DFT results

Q: What does ωB97X-D3(BJ) give for gaseous ClO3 (name: chlorine trioxide)?
A: The harmonic vibrational frequency of mode 1 of 6 (ascending order) is 502 1/cm, the harmonic vibrational frequency of mode 2 of 6 (ascending order) is 502 1/cm, the harmonic vibrational frequency of mode 3 of 6 (ascending order) is 590 1/cm, the harmonic vibrational frequency of mode 4 of 6 (ascending order) is 1007 1/cm, the harmonic vibrational frequency of mode 5 of 6 (ascending order) is 1172 1/cm and the harmonic vibrational frequency of mode 6 of 6 (ascending order) is 1172 1/cm.

Task: estimate the rev-vdW-DF2 result for the band of the bend of OH bonded to Si (the 2nd highest in wavenumber of 3 such; one mode per cell) at the reacting site after the step O-H* + HfCp(NMe2)3 → O-Hf(C5H5)(NMe2)2* + HNMe2 on α-cristobalite SiO2(101) slab bearing 4.9 single silanols (≡Si-OH) per square nanometer of surface (A_cell = 1.6 nm²) (remark: such values missed their lab check in r2SCAN+rVV10; the product may have lower forms).
Answer: harmonic wavenumber 1035 1/cm